DFT results

With r2SCAN meta-GGA, we obtain for C at the fcc Cu Σ7 (321)[$\bar{1}$11] symmetric tilt GB (one solute atom per 0.96 nm²) (remark: this method missed its lab check) a solute trapping energy at the most stable trap site relative to an interstitial site in bulk Cu, negative if trapped of -0.70 eV.